Simulation summary

## F diffusing along a symmetric Σ5 (210)[001] tilt boundary in BCC molybdenum
RPBE results
remark: the same calculation in r2SCAN missed its lab check
segregation energy from the energetically most favorable site in bulk molybdenum (negative if exothermic): -2.46 eV